{"compound": "monoclinic BaSrY2O5", "space_group": "Cm", "method": "r2SCAN meta-GGA", "average distance between Ba and its 7 nearest neighbours [Å]": 2.734, "average distance between Sr and its 7 nearest neighbours [Å]": 2.659}